DFT results

Formula  Case  Method  Remark  Core-level Co 2p3/2 binding-energy shift (relative to Co bonded to 7 C in gaseous CoCp(CO)2, after adding the adsorbate-free surface's work function) [eV]  Initial-state part of the Co 2p3/2 shift (relative to Co bonded to 7 C in gaseous CoCp(CO)2, after adding the adsorbate-free surface's work function) [eV]  Final-state (screening) part of the Co 2p3/2 shift (relative to Co bonded to 7 C in gaseous CoCp(CO)2, after adding the adsorbate-free surface's work function) [eV]
uncovered (111) face of rhodium  Co atom (bonded to 7 C, and to Rh of the surface) of intact adsorbed CoCp(CO)2, surface coverage 1.01 nm⁻²  r²SCAN ΔSCF on r²SCAN+rVV10 geometries  not checked against measurements; at best metastable, as a reacted form is lower; less sure for a transition metal in a compound  -2.61  0.74  -3.35